Simulation summary

We ran MACE-MPA-0 (machine-learned potential) on the (11-20) surface of layered LiCoO2 in R-3m (5.6 Å film) and found that its γ_surf is 1.4 J m-2.
When the (111) surface of PtIn2 in Fm-3m (3.7 Å film) is calculated with PBEsol, the γ_surf is 0.8 J m-2.
When the (11-20) facet of CuInSe2 (copper indium diselenide) in R3m (film thickness 4.1 Å) is calculated with PBEsol, the γ_surf is 0.3 J m-2.
We ran r2SCAN on the SrSnP (100) surface in P4/nmm (film thickness 8.6 Å) (remark: doubtful: it includes the strain energy of another functional's geometry) and found that its γ_surf is 0.8 J m-2.
We ran PBE on the Ti2Ga (11-20) surface in P6_3/mmc (film thickness 9.0 Å) (remark: doubtful: it includes the strain energy of another functional's geometry) and found that its γ_surf is 1.8 J m-2.
When the VCr3B3C (010) surface in Amm2 (film thickness 4.4 Å) is calculated with PBEsol (remark: doubtful), the γ_surf is 4.1 J m-2.
When the AuCuSn8 (010) surface in C222 (film thickness 18.3 Å) is calculated with r2SCAN (remark: doubtful: it includes the strain energy of another functional's geometry), the γ_surf is 0.4 J m-2.
When the Nb2AsP (010) surface in Imm2 (film thickness 3.4 Å) is calculated with LDA (remark: doubtful: it includes the strain energy of another functional's geometry), the γ_surf is 2.3 J m-2.
We ran PBEsol on the monoclinic calcium acetylide-II (010) surface (film thickness 8.2 Å) and found that its γ_surf is 0.9 J m-2.
When the PdNiSi2 (010) surface in Pmn2_1 (film thickness 10.7 Å) is calculated with vdW-DF2 (remark: doubtful: it includes the strain energy of another functional's geometry), the γ_surf is 1.1 J m-2.
We ran PBEsol on the ZrTiN2 (110) surface in P4/mmm (film thickness 6.6 Å) and found that its γ_surf is 1.5 J m-2.
We ran PET-OMAD-S (machine-learned potential) on the w-boron nitride (11-20) surface in P6_3mc (film thickness 7.7 Å) and found that its γ_surf is 2.5 J m-2.
We ran PBEsol+D3 on the Ga5P2As3 (100) surface in Imm2 (film thickness 5.9 Å) (remark: doubtful: it includes the strain energy of another functional's geometry) and found that its γ_surf is 1.0 J m-2.
When the Mg3SSe2 (11-20) surface in P3m1 (film thickness 4.2 Å) is calculated with PET-OMAD-S (machine-learned potential), the γ_surf is 0.4 J m-2.
When the Ti4CN (100) surface in I-4m2 (film thickness 4.2 Å) is calculated with LDA (remark: doubtful: it includes the strain energy of another functional's geometry), the γ_surf is 2.3 J m-2.
We ran MACE-MPA-0 (machine-learned potential) on the HfZr2N3 (10-10) surface in P-3m1 (film thickness 8.3 Å) and found that its γ_surf is 2.3 J m-2.
We ran PBEsol on the La3Pb7 (100) surface in Cmmm (film thickness 4.8 Å) and found that its γ_surf is 0.8 J m-2.
When the (110) facet of NbP (niobium phosphide) in I4_1md (film thickness 10.6 Å) is calculated with PET-OMAD-S (machine-learned potential), the γ_surf is 2.4 J m-2.
When the (001) surface of Sr2MnO4 in I4/mmm (6.3 Å film) is calculated with AM05 (remark: not the ground state; doubtful: it includes the strain energy of another functional's geometry), the γ_surf is 0.6 J m-2.
When the cubic scandium mononitride (110) surface (film thickness 7.9 Å) is calculated with RPBE (remark: doubtful: it includes the strain energy of another functional's geometry), the γ_surf is 2.7 J m-2.
We ran r2SCAN on the MgSc2GeO6 (010) surface in P2_1/c (film thickness 8.0 Å) and found that its γ_surf is 1.6 J m-2.
When the (001) surface of clinopyroxene MgGeO3 in C2/c (10.3 Å film) is calculated with PBE, the γ_surf is 1.2 J m-2.
We ran vdW-DF-cx on the (111) surface of vacancy-ordered double perovskite Cs2SnBr6 in Fm-3m (18.7 Å film) (remark: doubtful: it includes the strain energy of another functional's geometry) and found that its γ_surf is 0.2 J m-2.
We ran LDA on the NaLiS2 (010) surface in C2/m (film thickness 6.9 Å) (remark: doubtful: it includes the strain energy of another functional's geometry) and found that its γ_surf is 0.6 J m-2.